1. Mg₇Al₁₃ in P3̄m1, no. 164: r²SCAN n(Al 3p) per atom summed over filled states 2.6, occupied Al 3p band center relative to the Fermi level -3.70 eV
2. GdAu₂In in Fm3̄m, no. 225: r²SCAN n(In 5s) per atom summed over filled states 1.3, occupied In 5s band center relative to the Fermi level -5.77 eV, n(In 5p) per atom summed over filled states 2.4, occupied In 5p band center relative to the Fermi level -3.00 eV
3. Ca5AlTi3NbSi5O25 in P-1: r²SCAN n(Si 3p) per atom summed over filled states 0.9, band center ε_3p − E_VBM of occupied Si states -4.05 eV, n(O 2p) per atom summed over filled states 5.1, band center ε_2p − E_VBM of occupied O states -2.32 eV
4. Ba₆Tc₂ON₆ in R3̄, no. 148: r²SCAN n(N 2p) per atom summed over filled states 4.2, occupied N 2p band center relative to the Fermi level -3.88 eV
5. BaAg2SnF8 in P2/m: r²SCAN n(Ag 4d) per atom summed over filled states 9.9, band center ε_4d − E_VBM of occupied Ag states -1.02 eV, n(Ba 5p) per atom summed over filled states 5.9, band center ε_5p − E_VBM of occupied Ba states -10.90 eV, n(Sn 5s) per atom summed over filled states 0.5, band center ε_5s − E_VBM of occupied Sn states -8.23 eV
6. Cu2BCl6 in Ibam: r2SCAN+U+rVV10 n(Cu 3d) per atom summed over filled states 9.6, occupied Cu 3d band center relative to the Fermi level -2.54 eV, n(B 2p) per atom summed over filled states 2.1, n(Cl 3p) per atom summed over filled states 5.3, occupied Cl 3p band center relative to the Fermi level -3.05 eV
7. LaAcCuSe₄ in P2₁/m, no. 11: r2SCAN+rVV10 n(La 5d) per atom summed over filled states 1.8, n(La 4f) per atom summed over filled states 0.2, occupied La 4f band center relative to the Fermi level -2.12 eV, n(Cu 3d) per atom summed over filled states 9.7, occupied Cu 3d band center relative to the Fermi level -2.75 eV, n(Ac 6d) per atom summed over filled states 1.8
8. Sc₃Zn₄Ge₂ in P6̄2m, no. 189: r²SCAN n(Sc 3d) per atom summed over filled states 2.1, occupied Sc 3d band center relative to the Fermi level -2.27 eV, n(Zn 3d) per atom summed over filled states 9.9, occupied Zn 3d band center relative to the Fermi level -8.05 eV, n(Ge 4s) per atom summed over filled states 1.5, occupied Ge 4s band center relative to the Fermi level -9.52 eV
9. Ba₂PdAu₄Ge₃ in P4̄m2, no. 115: r²SCAN n(Ge 4s) per atom summed over filled states 1.7, occupied Ge 4s band center relative to the Fermi level -8.37 eV, n(Ge 4p) per atom summed over filled states 3.2, occupied Ge 4p band center relative to the Fermi level -2.95 eV
10. Gd₂CoGa₈ in P4/mmm, no. 123: r²SCAN n(Gd 5d) per atom summed over filled states 2.6, occupied Gd 5d band center relative to the Fermi level -2.87 eV, n(Gd 4f) per atom summed over filled states 7.0, occupied Gd 4f band center relative to the Fermi level -4.96 eV, n(Co 3d) per atom summed over filled states 8.0, occupied Co 3d band center relative to the Fermi level -1.76 eV
11. NiCl₂·6H₂O in C2/m, no. 12: r2SCAN+U+rVV10 n(Ni 3d) per atom summed over filled states 8.2, band center ε_3d − E_VBM of occupied Ni states -2.10 eV, n(O 2p) per atom summed over filled states 5.0, band center ε_2p − E_VBM of occupied O states -4.18 eV, n(H 1s) per atom summed over filled states 0.4, band center ε_1s − E_VBM of occupied H states -6.96 eV
12. Sr2NiMoO6 in Fm-3m: r2SCAN+U n(Ni 3d) per atom summed over filled states 8.2, band center ε_3d − E_VBM of occupied Ni states -2.24 eV, n(Mo 4d) per atom summed over filled states 3.3, band center ε_4d − E_VBM of occupied Mo states -4.44 eV, n(O 2p) per atom summed over filled states 5.1, band center ε_2p − E_VBM of occupied O states -2.32 eV
13. Na₂MnCr₂O₆ in C2/m, no. 12: r2SCAN+U n(Mn 3d) per atom summed over filled states 4.8, band center ε_3d − E_VBM of occupied Mn states -4.33 eV, n(Cr 3d) per atom summed over filled states 4.1, band center ε_3d − E_VBM of occupied Cr states -1.97 eV, n(O 2p) per atom summed over filled states 5.0, band center ε_2p − E_VBM of occupied O states -3.26 eV
14. C₁₉H₁₅FeNO₃ in P1̄, no. 2: r2SCAN+rVV10 n(C 2p) per atom summed over filled states 2.8, band center ε_2p − E_VBM of occupied C states -5.28 eV, n(O 2p) per atom summed over filled states 4.4, band center ε_2p − E_VBM of occupied O states -4.27 eV
15. V₆Ge₅ in Ibam, no. 72: r²SCAN n(V 3d) per atom summed over filled states 4.0, occupied V 3d band center relative to the Fermi level -1.87 eV, n(Ge 4s) per atom summed over filled states 1.4, occupied Ge 4s band center relative to the Fermi level -9.40 eV, n(Ge 4p) per atom summed over filled states 3.0, occupied Ge 4p band center relative to the Fermi level -3.76 eV
16. LaCu₄P₂ in R3̄m, no. 166: r²SCAN n(La 5d) per atom summed over filled states 2.4, occupied La 5d band center relative to the Fermi level -3.08 eV, n(La 4f) per atom summed over filled states 0.2, occupied La 4f band center relative to the Fermi level -2.26 eV, n(Cu 3d) per atom summed over filled states 9.7, occupied Cu 3d band center relative to the Fermi level -3.54 eV